Computed values

PBEsol + a Boltzmann size-effect model predicts that Al8Mo3 (space group C2/m) (monocrystalline, zero surface specularity, mean over crystallographic orientations) (remark: not checked against measurements; its bulk resistivity comes from a calculation that missed its lab check; it has a gap in HSE06, so may be no metal) has a resistivity of a 5 nm wide square wire at 295 K of 1120 μΩ-cm, a resistivity of a 10 nm wide square wire at 295 K of 703 μΩ-cm, a resistivity of a 20 nm wide square wire at 295 K of 477 μΩ-cm and a resistivity of a 50 nm wide square wire at 295 K of 328 μΩ-cm. r2SCAN with HSE06 band edges predicts that carbon incorporated on the oxygen sublattice (C_{O}) in hexagonal La2O3 (space group P-3m1) (at the 1a Wyckoff position with 6 La + 6 O neighbours, average distance 2.94 Å) (remark: r2SCAN misplaces the host's 4f levels; the host's gap may be too narrow) has an E(4+/2+) - E_VBM of 2.39 eV, an E_CBM - E(4+/2+) of 2.89 eV, an E(2+/0) - E_VBM of 2.84 eV, an E_CBM - E(2+/0) of 2.45 eV, an E(0/−) - E_VBM of 2.99 eV and an E_CBM - E(0/−) of 2.29 eV. rev-vdW-DF2 predicts that the surface reaction SiH4* + F* → SiH3* + HF* on the Si-terminated (112) surface of tetragonal WSi2 (remark: not checked against measurements) has a reaction energy at infinite separation of the adsorbed species of 0.91 eV. RPBE//r2SCAN+rVV10 predicts that the reaction Cu* + 2 Cl* + 2 PMe3(g) → Cu vacancy + CuCl2(PMe3)2(g) at a top Cu atom (originally bonded to 4 Cl) on CuCl2(001) (1.67 nm² cell) (remark: not checked against measurements; a lower magnetic state may exist; its electronic state is in doubt) has an overall energy of reaction per atom etched of -0.63 eV. B2GP-PLYP-D3(BJ)//ωB97X-D3(BJ) gives the gas-phase dissociative ionization e⁻ + Hf(NMe2)2 → Hf(NMe2) + NMe2⁺ + 2 e⁻ (remark: not checked against measurements; a ground state's spin is unsure; the ion is taken intact, though it has a lower isomer) a thermodynamic threshold energy at 0 K of 12.83 eV. r2SCAN meta-GGA predicts that interstitial H in a-InGaZnO4 at a reduced density of 5.24 g/cm³ (site mean) (remark: a learned potential made the glass; not checked against measurements) has a lowest single-hop barrier, charge +1, proton hopping to another O of 0.72 eV. ωB97M-V//ωB97X-D3(BJ) gives gaseous AlMe(OAc) (name: (acetato)(methyl)aluminium) an Al 3s component of the MO hosting the attached electron after geometry relaxation of the anion of 38 %, an Al 3p component of the MO hosting the attached electron after geometry relaxation of the anion of 36 %, a C 2p component of the MO hosting the attached electron after geometry relaxation of the anion of 10 %, a contribution from outside the free atoms' occupied shells to the extra electron's orbital in the optimised anion of 7 % and an RMS radius of the excess-electron orbital in the relaxed anion of 2.1 Å. transition-state theory on r2SCAN+rVV10 gives the reaction Mo(CO)6 → MoC6O6(NH2)* (in which the surface's Si-N bond parts, with what it took from the surface in brackets) at a full inhibitor layer of butyltrihydroxysilane (bound by Si(nBu)(OH)3 + NH2* → SiC4H11O3* + NH3; 3.4 per nm²), less one molecule per cell, on a-Si3N4 surface bearing 4.3 NH2 groups and 4.3 NH groups per nm² (cell footprint 1.16 nm², gas pressure set to 10 Pa) (remark: not checked against measurements; its edge-sharing tetrahedra may be unusually reactive; one patch of a glass that a learned potential made; the reference layer relaxed to a lower form; the slab has a lower form; with estimated vibrations) a log10(ν / s⁻¹) of the reaction out of the adsorbed state at 250 °C of 12.2 and a log10 of the surface reaction rate constant relative to the adsorbed state, k in s⁻¹, T = 250 °C of -8.3.